MACE-MPA-0+D3(BJ) (machine-learned potential) run on trigonal ordered Hf0.5Zr0.5S2 [P-3m1], under biaxial strain of +1.5% in the (0001) plane finished: volume = 22 Å³/atom
LDA run on tetragonal TiAg2In4 [P4/mmm] finished: volume = 20 Å³/atom
r2SCAN+D3(BJ)-ATM run on tetragonal Ca3MgRh4N4 [I4/mmm] finished: volume = 15 Å³/atom
PET-OMat-S (machine-learned potential) run on tetragonal AlBAs2 [P-4m2] finished: volume = 18 Å³/atom
PBEsol run on monoclinic ordered In0.625Al0.375P [Cm] finished: volume = 23 Å³/atom
HSE06+D3(BJ) run on trigonal AcF2I [P-3m1], uniaxial [1-100] strain of -2.4% finished: volume = 23 Å³/atom
r2SCAN+rVV10 run on monoclinic CdIn2SiAs3P [Cm] finished: volume = 25 Å³/atom
rVV10 run on Al4Te3S [Cm] finished: volume = 30 Å³/atom
PBEsol run on hexagonal TiRuPt [P63/mmc] finished: volume = 15 Å³/atom
HSE06 run on Ir5Al3 [Cmmm] finished: volume = 14 Å³/atom
MACE-MPA-0 (machine-learned potential) run on monoclinic Na2Cu2TiTe4 [C2/m] finished: volume = 25 Å³/atom
MACE-MPA-0 (machine-learned potential) run on monoclinic TiRhCu [C2/c], under biaxial strain of +3% in the (010) plane finished: volume = 15 Å³/atom